DFT results

RuLaBa₂O₆ in R3̄, C(O) center, 1/18 substitution by DFT-HSE06 (remark: not the ground state) => theoretical widest gap near the Fermi level 2.065 eV, theoretical gap between filled and empty levels 2.065 eV, net spin moment of the cell 7 μB, largest spin moment on one atom 1.882 μB
Bi₂MnGeS₆ in R3, Mg(Bi) center (site 1 of 2), 1/6 substitution by BEEF-vdW (remark: not the ground state; doubtful: it includes the strain energy of another functional's geometry) => substitution energy -1.37 eV
La2NSeF in C2/m, (110) surface, 11.4 Å film by DFT-r2SCAN => surface energy 0.92 J/m²
PdRb₂Cl₄F₂ in C2/m, Cu(Pd) center, 1/4 substitution by vdW-DF => net spin moment of the cell 1.03 μB, largest spin moment on one atom 0.464 μB
YZn2Ga, (10-10) film, about 7 Å thick (on the ordered crystal's own axes), with Gd for the outermost Y by DFT-HSE06 => work function 2.85 eV
CaHgO2 in P63/mmc, (11-20) surface, 3.6 Å film by DFT-r2SCAN => electron affinity 2.39 eV
W₃NbSe₄Te₄ in P3m1 by r2SCAN+rVV10 => lattice constant a 3.457 Å, lattice constant c 27.12 Å
IrCr (100) surface in Pmma, 12.5 Å thick by DFT-HSE06 => work function 4.88 eV
Cd₃PbSe₂Te₂ (010) surface in Amm2, 15.1 Å thick by DFT-HSE06 => ionization potential 5.54 eV
ZnPt₅Rh₄ (101) surface in P4/mmm, 8.1 Å thick by HISS => density of states within about 0.2 eV of the Fermi level 0.694 states/eV per atom
Al₃Pt₄MgCa₂ in P4̄m2, Zn(Mg) center, 1/4 substitution by DFT-PBEsol => density of states within about 0.4 eV of the Fermi level 0.419 states/eV per atom
Al₂Ga₅InN₈ in P3m1, neutral V(N) center (site 3 of 8), pure-element reservoirs, 48-atom supercell by r2SCAN+D4 => formation energy 4.45 eV
FeTaB in P31m, P(B) center (6-fold site), 1/9 substitution by DFT-PBEsol (remark: doubtful) => net spin moment of the cell 0.002 μB
Ru₃Ti₅, thin film exposing the (110) face, approx. thickness 9 Å, Ni instead of the outermost Ru by DFT-PBEsol => work function 4.05 eV
TaW2Mo8 in C2/m by PET-OMat-S (machine-learned potential) => volume 16.0 Å³ per atom
caesium hydride (CsH) in P6₃/mmc, (101̄0) surface plane, 14.9 Å thick by DFT-HSE06 => theoretical band gap 2.32 eV [experiment: CsH (Fm-3m): band gap 4.4 eV (at zero pressure)]